{"compound": "Zr2PtPdSi2", "space_group": "Pmn21", "method": "DFT (PBEsol)", "Hill shear modulus [GPa]": 105.4, "VRH-averaged elastic modulus E [GPa]": 266.6, "polycrystalline Poisson's ratio ν (Hill average)": 0.264, "longitudinal sound velocity vl (polycrystalline) [km/s]": 5.947, "S-wave velocity of the polycrystalline material [km/s]": 3.367, "Debye temperature (elastic) [K]": 441.7}
{"compound": "Cd₄SSeTe₂", "space_group": "No. 111", "method": "PET-MAD-S 1.6 (machine-learned potential)", "Hill shear modulus [GPa]": 12.75, "VRH-averaged elastic modulus E [GPa]": 34.89, "elastic modulus C11 [GPa]": 53.53, "elastic modulus C12 [GPa]": 39.35, "elastic modulus C13 [GPa]": 38.99, "elastic modulus C33 [GPa]": 55.63}